DFT results

Task: estimate the RPBE ΔSCF on r²SCAN+rVV10 geometries result for a Cl atom (in Cl4Si2; bonded to Si, and to Ru of the surface; Cl-Si 2.13 Å, Cl-surface Ru 2.55 Å) of reacted Si2Cl6 (split into Cl4Si2 (on O and Ru) and 2 × Cl (on Ru)) on Ru(0001), with a quarter layer of O in hcp hollows (2×2) (coverage 0.99 per nm²) (remark: its lab check passed, but had no case like this; other products may be lower).
Answer: Cl 2p3/2 BE (vs. EF, one-point calibration to experiment) 199.49 eV

Task: estimate the HSE06 ΔSCF on r²SCAN+rVV10 geometries result for a Cl atom (in CHCl3MoO2; bonded to Mo; Cl-Mo 2.29 Å; one of 2 alike) of the adsorbed product of the step O-MoCl4* + HCOOH → O-MoCl3(O2CH)* + HCl (earlier: MoCl5 binds at O-H and loses Cl as HCl) on α-cristobalite SiO2(101) with 4.9 single silanols per nm² (coverage 0.61 per nm²) (remark: its lab check passed, but had no case like this; the product may have lower forms).
Answer: EB(Cl 2p3/2) (adsorbate-free surface E_vac = 0, calibrated to one experimental line) 204.90 eV